Calculated properties

Within r2SCAN, C2/m β-Ga$_2$O$_3$ with 2.5% Mo substitution on the Ga sublattice (9.5×10²⁰ dopants/cm³) (neutral dopant in a periodic supercell, site coordinated by 6 O, undoped r2SCAN lattice parameters, without SOC) (remark: not checked against measurements; other states lie between the host-like edges) is found to have a calculated change in the band gap on doping (between the host-like band edges) of 0.101 eV.

Na$_\text{i}$ migration in cuprite (cuprous oxide) (path: the lowest for long-range travel, charge +1) was studied in r2SCAN (remark: it may have changed its form; not checked against measurements), where its migration barrier at -2% biaxial strain in the (001) plane in the most favourable orientation equals 0.051 eV.